PBEsol ΔSCF on r2SCAN+rVV10 geometries predicts that an Al atom (in C2H6Al; bonded to 2 C, and to 2 F of the surface) of reacted AlMe3 (split into C2H6Al (on F) and CH3 (on Al)) on Al₂O₃ (amorphous, 7.2 surface F per nm²) (adsorption density 0.90 nm⁻²) (remark: its lab check passed, but had no case like this; one small patch, and a learned potential made the glass; the surface is metastable, as it has a lower form; its calibration, in a metal, may not carry over; other products may be lower) has an Al 2p3/2 binding energy (referenced to the vacuum level of the adsorbate-free surface, calibrated to one measured line) of 80.67 eV. r2SCAN ΔSCF on r2SCAN+rVV10 geometries predicts that a surface Al atom (bonded to 6 Ni and 4 Al, and to Cl of the adsorbate; 0.1 Å above the adsorbate-free surface's top heavy atom; one of 4 alike) beside intact adsorbed TaCl5 on clean NiAl(110) (adsorption density 1.08 nm⁻²) (remark: its lab check passed, but had no case like this; its calibration, in a metal, may not carry over) has a binding energy of the Al 2p3/2 photoemission line (zero at the Fermi level, calibrated using one measured line) of 72.85 eV. PBEsol ΔSCF on r2SCAN+rVV10 geometries gives a surface Al atom (bonded to 6 Ru and 4 Al, and to Cl of the adsorbate; level with the adsorbate-free surface's top heavy atom) beside reacted BCl3 (split into BCl2 (on Ru) and Cl (on Al and Ru)) on bare RuAl(110) (coverage 1.00 per nm²) (remark: its lab check passed, but had no case like this; its calibration, in a metal, may not carry over; other products may be lower) a binding energy of the Al 2p3/2 photoemission line (zero at the Fermi level, calibrated using one measured line) of 72.57 eV. RPBE ΔSCF on r2SCAN+rVV10 geometries predicts that an Al atom (in C2H6Al; bonded to 2 C, and to O and 2 Ru of the surface) of reacted AlMe3 (split into C2H6Al (on O and Ru) and CH3 (on Ru)) on Ru(0001) surface with a 1/4 ML p(2×2) oxygen adlayer in hcp hollow sites (adsorption density 0.99 nm⁻²) (remark: its lab check passed, but had no case like this; its calibration, in a metal, may not carry over; other products may be lower) has a binding energy of the Al 2p3/2 photoemission line (zero at the Fermi level, calibrated using one measured line) of 72.89 eV.